Relaxed structures from a DFT study of these cases, among others:
- an antiparallel bilayer of GaSe-type AlSe on PtSe2 in AbC AccA stacking; sites lettered from the bottom, anions in capitals, strained to a common lattice
- an antiparallel bilayer of GaSe-type AlSe on PtSe2 in AbC BaaB stacking; sites lettered from the bottom, anions in capitals, strained to a common lattice
- an antiparallel bilayer of GaSe-type AlSe on PtSe2 midway between AbC AccA and AbC BaaB stacking; sites lettered from the bottom, anions in capitals, strained to a common lattice
- an antiparallel bilayer of GaSe-type AlSe on PtSe2 in AbC CbbC stacking; sites lettered from the bottom, anions in capitals, strained to a common lattice
- an antiparallel bilayer of GaSe-type AlSe on PtSe2 sliding from AbC AccA to AbC BaaB stacking; sites lettered from the bottom, anions in capitals, strained to a common lattice
- an antiparallel bilayer of GaSe-type AlSe on PtSe2 with its upper layer shifted 1/6 of the cell's long diagonal from AbC CbbC stacking; sites lettered from the bottom, anions in capitals, strained to a common lattice
- an antiparallel bilayer of GaSe-type AlSe on PtSe2 with its upper layer shifted 5/12 of the cell's long diagonal from AbC CbbC stacking; sites lettered from the bottom, anions in capitals, strained to a common lattice
- an antiparallel bilayer of GaSe-type AlSe on PtSe2 with its upper layer shifted 7/12 of the cell's long diagonal from AbC CbbC stacking; sites lettered from the bottom, anions in capitals, strained to a common lattice

They can include metastable forms, forms that only their symmetry keeps from distorting, and reference structures, such as a clean host or a free molecule. Many lattices were held, and may come from another functional.

A free-standing sheet (2 Al, 1 Pt and 4 Se atoms), relaxed in r2SCAN+rVV10:
7
Lattice="3.2164 -1.857 0 3.2164 1.857 0 0 0 25" pbc="T T F"
Se 0 0 6.762
Pt 2.144 0 8.074
Se 4.289 0 9.387
Se 4.289 0 13.314
Al 2.144 0 14.475
Al 2.144 0 17.052
Se 4.289 0 18.211

A free-standing sheet (2 Al, 1 Pt and 4 Se atoms), relaxed in r2SCAN+rVV10 with the layers' lateral shift held:
7
Lattice="3.2164 -1.857 0 3.2164 1.857 0 0 0 25" pbc="T T F"
Se 0.001 0 6.925
Pt 2.146 0 8.238
Se 4.286 0 9.55
Se 5.378 0 13.172
Al 3.23 0 14.332
Al 3.201 0 16.91
Se 5.345 0 18.069

A free-standing sheet (2 Al, 1 Pt and 4 Se atoms), relaxed in r2SCAN+rVV10:
7
Lattice="3.2164 -1.857 0 3.2164 1.857 0 0 0 25" pbc="T T F"
Se 0 0 7.124
Pt 2.144 0 8.439
Se 4.289 0 9.747
Se 0 0 12.959
Al 4.289 0 14.117
Al 4.289 0 16.695
Se 0 0 17.854

A free-standing sheet (2 Al, 1 Pt and 4 Se atoms), relaxed in r2SCAN+rVV10 with the layers' lateral shift held:
7
Lattice="3.2164 -1.857 0 3.2164 1.857 0 0 0 25" pbc="T T F"
Se 0 0 7.083
Pt 2.143 0 8.397
Se 4.29 0 9.706
Se 0.528 0 13.007
Al 4.818 0 14.166
Al 4.832 0 16.744
Se 0.543 0 17.903

A free-standing sheet (2 Al, 1 Pt and 4 Se atoms), relaxed in r2SCAN+rVV10 with the layers' lateral shift held:
7
Lattice="3.2164 -1.857 0 3.2164 1.857 0 0 0 25" pbc="T T F"
Se 0.001 0 7.062
Pt 2.143 0 8.376
Se 4.289 0 9.686
Se 1.072 0 13.028
Al 5.359 0 14.187
Al 5.362 0 16.765
Se 1.073 0 17.924

A free-standing sheet (2 Al, 1 Pt and 4 Se atoms), relaxed in r2SCAN+rVV10 with the layers' lateral shift held:
7
Lattice="3.2164 -1.857 0 3.2164 1.857 0 0 0 25" pbc="T T F"
Se 0.001 0 7.082
Pt 2.144 0 8.396
Se 4.288 0 9.707
Se 1.615 0 13.007
Al 5.901 0 14.166
Al 5.891 0 16.745
Se 1.602 0 17.904

A free-standing sheet (2 Al, 1 Pt and 4 Se atoms), relaxed in r2SCAN+rVV10:
7
Lattice="3.2164 -1.857 0 3.2164 1.857 0 0 0 25" pbc="T T F"
Se 0 0 7.118
Pt 2.144 0 8.431
Se 4.289 0 9.742
Se 2.144 0 12.963
Al 0 0 14.122
Al 0 0 16.7
Se 2.144 0 17.859

A free-standing sheet (2 Al, 1 Pt and 4 Se atoms), relaxed in r2SCAN+rVV10 with the layers' lateral shift held:
7
Lattice="3.2164 -1.857 0 3.2164 1.857 0 0 0 25" pbc="T T F"
Se 6.431 0 6.926
Pt 2.143 0 8.239
Se 4.291 0 9.551
Se 3.2 0 13.171
Al 1.06 0 14.331
Al 1.086 0 16.909
Se 3.231 0 18.068

A free-standing sheet (2 Al, 1 Pt and 4 Se atoms), relaxed in rev-vdW-DF2:
7
Lattice="3.2338 -1.867 0 3.2338 1.867 0 0 0 25" pbc="T T F"
Se 0 0 6.804
Pt 2.156 0 8.123
Se 4.312 0 9.443
Se 4.312 0 13.243
Al 2.156 0 14.427
Al 2.156 0 17.007
Se 4.312 0 18.188

A free-standing sheet (2 Al, 1 Pt and 4 Se atoms), relaxed in rev-vdW-DF2 with the layers' lateral shift held:
7
Lattice="3.2338 -1.867 0 3.2338 1.867 0 0 0 25" pbc="T T F"
Se 0.001 0 6.954
Pt 2.158 0 8.274
Se 4.309 0 9.592
Se 5.41 0 13.111
Al 3.25 0 14.294
Al 3.216 0 16.874
Se 5.371 0 18.055

A free-standing sheet (2 Al, 1 Pt and 4 Se atoms), relaxed in rev-vdW-DF2:
7
Lattice="3.2338 -1.867 0 3.2338 1.867 0 0 0 25" pbc="T T F"
Se 0 0 7.162
Pt 2.156 0 8.486
Se 4.312 0 9.799
Se 0 0 12.89
Al 4.312 0 14.072
Al 4.312 0 16.652
Se 0 0 17.833

A free-standing sheet (2 Al, 1 Pt and 4 Se atoms), relaxed in rev-vdW-DF2 with the layers' lateral shift held:
7
Lattice="3.2338 -1.867 0 3.2338 1.867 0 0 0 25" pbc="T T F"
Se 0 0 7.125
Pt 2.154 0 8.448
Se 4.314 0 9.763
Se 0.528 0 12.934
Al 4.841 0 14.117
Al 4.861 0 16.697
Se 0.549 0 17.878

A free-standing sheet (2 Al, 1 Pt and 4 Se atoms), relaxed in rev-vdW-DF2 with the layers' lateral shift held:
7
Lattice="3.2338 -1.867 0 3.2338 1.867 0 0 0 25" pbc="T T F"
Se 0.001 0 7.092
Pt 2.155 0 8.413
Se 4.312 0 9.73
Se 1.076 0 12.965
Al 5.387 0 14.148
Al 5.392 0 16.728
Se 1.08 0 17.909

A free-standing sheet (2 Al, 1 Pt and 4 Se atoms), relaxed in rev-vdW-DF2 with the layers' lateral shift held:
7
Lattice="3.2338 -1.867 0 3.2338 1.867 0 0 0 25" pbc="T T F"
Se 0.001 0 7.117
Pt 2.156 0 8.438
Se 4.311 0 9.756
Se 1.625 0 12.94
Al 5.934 0 14.123
Al 5.922 0 16.703
Se 1.61 0 17.884

A free-standing sheet (2 Al, 1 Pt and 4 Se atoms), relaxed in rev-vdW-DF2:
7
Lattice="3.2338 -1.867 0 3.2338 1.867 0 0 0 25" pbc="T T F"
Se 0 0 7.146
Pt 2.156 0 8.467
Se 4.312 0 9.786
Se 2.156 0 12.901
Al 0 0 14.083
Al 0 0 16.664
Se 2.156 0 17.845

A free-standing sheet (2 Al, 1 Pt and 4 Se atoms), relaxed in rev-vdW-DF2 with the layers' lateral shift held:
7
Lattice="3.2338 -1.867 0 3.2338 1.867 0 0 0 25" pbc="T T F"
Se 6.466 0 6.954
Pt 2.154 0 8.274
Se 4.315 0 9.593
Se 3.213 0 13.111
Al 1.062 0 14.294
Al 1.096 0 16.875
Se 3.252 0 18.055

A free-standing sheet (2 Al, 1 Pt and 4 Se atoms), relaxed in optB86b-vdW:
7
Lattice="3.2302 -1.8649 0 3.2302 1.8649 0 0 0 25" pbc="T T F"
Se 0 0 6.802
Pt 2.153 0 8.123
Se 4.307 0 9.444
Se 4.307 0 13.24
Al 2.153 0 14.427
Al 2.153 0 17.006
Se 4.307 0 18.19

A free-standing sheet (2 Al, 1 Pt and 4 Se atoms), relaxed in optB86b-vdW with the layers' lateral shift held:
7
Lattice="3.2302 -1.8649 0 3.2302 1.8649 0 0 0 25" pbc="T T F"
Se 0.001 0 6.95
Pt 2.155 0 8.272
Se 4.304 0 9.591
Se 5.405 0 13.11
Al 3.247 0 14.296
Al 3.211 0 16.875
Se 5.364 0 18.059

A free-standing sheet (2 Al, 1 Pt and 4 Se atoms), relaxed in optB86b-vdW:
7
Lattice="3.2302 -1.8649 0 3.2302 1.8649 0 0 0 25" pbc="T T F"
Se 0 0 7.153
Pt 2.153 0 8.478
Se 4.307 0 9.793
Se 0 0 12.893
Al 4.307 0 14.077
Al 4.307 0 16.657
Se 0 0 17.841

A free-standing sheet (2 Al, 1 Pt and 4 Se atoms), relaxed in optB86b-vdW with the layers' lateral shift held:
7
Lattice="3.2302 -1.8649 0 3.2302 1.8649 0 0 0 25" pbc="T T F"
Se 0 0 7.118
Pt 2.152 0 8.442
Se 4.309 0 9.758
Se 0.528 0 12.936
Al 4.836 0 14.121
Al 4.855 0 16.701
Se 0.548 0 17.884

A free-standing sheet (2 Al, 1 Pt and 4 Se atoms), relaxed in optB86b-vdW with the layers' lateral shift held:
7
Lattice="3.2302 -1.8649 0 3.2302 1.8649 0 0 0 25" pbc="T T F"
Se 0.001 0 7.086
Pt 2.152 0 8.409
Se 4.307 0 9.727
Se 1.075 0 12.966
Al 5.381 0 14.151
Al 5.386 0 16.731
Se 1.079 0 17.914

A free-standing sheet (2 Al, 1 Pt and 4 Se atoms), relaxed in optB86b-vdW with the layers' lateral shift held:
7
Lattice="3.2302 -1.8649 0 3.2302 1.8649 0 0 0 25" pbc="T T F"
Se 0.001 0 7.11
Pt 2.153 0 8.432
Se 4.306 0 9.751
Se 1.623 0 12.942
Al 5.928 0 14.127
Al 5.915 0 16.707
Se 1.608 0 17.891

A free-standing sheet (2 Al, 1 Pt and 4 Se atoms), relaxed in optB86b-vdW:
7
Lattice="3.2302 -1.8649 0 3.2302 1.8649 0 0 0 25" pbc="T T F"
Se 0 0 7.139
Pt 2.153 0 8.461
Se 4.307 0 9.781
Se 2.153 0 12.903
Al 0 0 14.088
Al 0 0 16.668
Se 2.153 0 17.852

A free-standing sheet (2 Al, 1 Pt and 4 Se atoms), relaxed in optB86b-vdW with the layers' lateral shift held:
7
Lattice="3.2302 -1.8649 0 3.2302 1.8649 0 0 0 25" pbc="T T F"
Se 6.459 0 6.95
Pt 2.152 0 8.271
Se 4.31 0 9.591
Se 3.209 0 13.11
Al 1.06 0 14.296
Al 1.095 0 16.876
Se 3.249 0 18.059

A free-standing sheet (2 Al, 1 Pt and 4 Se atoms), relaxed in LDA:
7
Lattice="3.1931 -1.8435 0 3.1931 1.8435 0 0 0 25" pbc="T T F"
Se 0 0 6.873
Pt 2.129 0 8.163
Se 4.257 0 9.455
Se 4.257 0 13.217
Al 2.129 0 14.391
Al 2.129 0 16.953
Se 4.257 0 18.124

A free-standing sheet (2 Al, 1 Pt and 4 Se atoms), relaxed in LDA with the layers' lateral shift held:
7
Lattice="3.1931 -1.8435 0 3.1931 1.8435 0 0 0 25" pbc="T T F"
Se 0 0 7.035
Pt 2.13 0 8.327
Se 4.255 0 9.617
Se 5.339 0 13.076
Al 3.207 0 14.25
Al 3.178 0 16.812
Se 5.306 0 17.983

A free-standing sheet (2 Al, 1 Pt and 4 Se atoms), relaxed in LDA:
7
Lattice="3.1931 -1.8435 0 3.1931 1.8435 0 0 0 25" pbc="T T F"
Se 0 0 7.292
Pt 2.129 0 8.588
Se 4.257 0 9.874
Se 0 0 12.818
Al 4.257 0 13.992
Al 4.257 0 16.554
Se 0 0 17.725

A free-standing sheet (2 Al, 1 Pt and 4 Se atoms), relaxed in LDA with the layers' lateral shift held:
7
Lattice="3.1931 -1.8435 0 3.1931 1.8435 0 0 0 25" pbc="T T F"
Se 0 0 7.245
Pt 2.127 0 8.54
Se 4.259 0 9.827
Se 0.519 0 12.87
Al 4.778 0 14.045
Al 4.801 0 16.607
Se 0.544 0 17.778

A free-standing sheet (2 Al, 1 Pt and 4 Se atoms), relaxed in LDA with the layers' lateral shift held:
7
Lattice="3.1931 -1.8435 0 3.1931 1.8435 0 0 0 25" pbc="T T F"
Se 0.001 0 7.204
Pt 2.127 0 8.497
Se 4.258 0 9.787
Se 1.062 0 12.906
Al 5.318 0 14.081
Al 5.325 0 16.644
Se 1.067 0 17.815

A free-standing sheet (2 Al, 1 Pt and 4 Se atoms), relaxed in LDA with the layers' lateral shift held:
7
Lattice="3.1931 -1.8435 0 3.1931 1.8435 0 0 0 25" pbc="T T F"
Se 0.001 0 7.233
Pt 2.129 0 8.526
Se 4.256 0 9.817
Se 1.605 0 12.879
Al 5.859 0 14.054
Al 5.847 0 16.616
Se 1.59 0 17.787

A free-standing sheet (2 Al, 1 Pt and 4 Se atoms), relaxed in LDA:
7
Lattice="3.1931 -1.8435 0 3.1931 1.8435 0 0 0 25" pbc="T T F"
Se 0 0 7.267
Pt 2.129 0 8.559
Se 4.257 0 9.85
Se 2.129 0 12.837
Al 0 0 14.011
Al 0 0 16.574
Se 2.129 0 17.745

A free-standing sheet (2 Al, 1 Pt and 4 Se atoms), relaxed in LDA with the layers' lateral shift held:
7
Lattice="3.1931 -1.8435 0 3.1931 1.8435 0 0 0 25" pbc="T T F"
Se 6.385 0 7.035
Pt 2.128 0 8.327
Se 4.26 0 9.618
Se 3.176 0 13.075
Al 1.051 0 14.249
Al 1.079 0 16.812
Se 3.208 0 17.983

A free-standing sheet (2 Al, 1 Pt and 4 Se atoms), relaxed in r2SCAN+rVV10 with the layers' lateral shift held:
7
Lattice="3.2164 -1.857 0 3.2164 1.857 0 0 0 25" pbc="T T F"
Se 3.217 1.855 6.994
Pt 2.144 -0.002 8.307
Se 4.289 0.003 9.619
Se 1.072 0.446 13.091
Al 5.36 0.451 14.25
Al 5.361 0.479 16.829
Se 1.073 0.48 17.987
